Simulation summary

AsF5Zn [C2/c, monoclinic]
functional: r2SCAN
root-mean-square displacement of zinc atoms along a at 298 K: 0.139 angstrom
root-mean-square displacement of zinc atoms along b at 298 K: 0.145 angstrom
Zn c-axis RMS displacement at 298 K: 0.102 angstrom
root-mean-square displacement of arsenic atoms along a at 298 K: 0.159 angstrom
root-mean-square displacement of arsenic atoms along b at 298 K: 0.106 angstrom
As c-axis RMS displacement at 298 K: 0.120 angstrom

Ba4Cl10Pb [R-3m, rhombohedral]
functional: r2SCAN+rVV10
square root of the per-axis mean-square displacement (MSD) of Ba at 298 K: 0.116 angstrom
square root of the per-axis mean-square displacement (MSD) of Pb at 298 K: 0.229 angstrom
square root of the per-axis mean-square displacement (MSD) of Cl at 298 K: 0.130 angstrom